DFT results

Crystal & Symmetry & Method & R at λ = 450 nm [%] & R at λ = 550 nm [%] & R at λ = 633 nm [%] & R at λ = 650 nm [%] \\
\hline
YZnAlGe$_{2}$ & P3m1 & r²SCAN & 52 & 43 & 45 & 46 \\
Ag$_{2}$Te$_{2}$Se$_{3}$ & P$\bar{1}$ & r²SCAN+rVV10 & 56 & 55 & 55 & 55 \\
Sr$_{2}$Pt$_{2}$Al & Fdd2 & r²SCAN & 43 & 57 & 58 & 59 \\
YbYAgS$_{3}$ & C2/m & r²SCAN & 25 & 22 & 21 & 20 \\
Y4SiSbTe2 & P2/m, #10 & r²SCAN+rVV10 & 31 & 37 & 37 & 37 \\
Ba$_{2}$IrPdZn$_{6}$ & Fm$\bar{3}$m & r²SCAN & 44 & 35 & 36 & 36 \\
ScMn$_{2}$BC & Cmcm & r²SCAN & 52 & 52 & 55 & 54 \\
AgCuZnGeTe$_{4}$ & I$\bar{4}$ & r²SCAN+rVV10 & 33 & 30 & 27 & 27 \\
Mg$_{8}$RuCu$_{2}$ & Immm & r²SCAN & 67 & 65 & 65 & 65 \\
MgPtTe & F-43m & r²SCAN & 37 & 35 & 35 & 35 \\
SrGa2Al6 & P4/mmm & r²SCAN & 77 & 75 & 72 & 72 \\
TaV$_{2}$B$_{4}$ & Immm & r²SCAN & 49 & 51 & 55 & 56 \\